Calculated properties

When an O atom (bonded to 1 In, 1 Ga and 2 Zn; 3.81 Å from the defect) at interstitial H (charge -1; as a hydroxyl; nearest metals Zn at 2.6 Å, Zn at 2.7 Å, Zn at 2.8 Å, In at 2.9 Å and In at 3.3 Å) in amorphous InGaZnO₄ quenched at 270 K/ps is calculated with LAK on r2SCAN geometries (remark: such values missed their lab check; a learned potential made the glass; metals trap two of the electrons, and in HSE06 such forms are almost never as stable as charge +1; includes a lasting rearrangement of the glass), the oxygen-17 quadrupolar coupling C_Q is -2.69 MHz.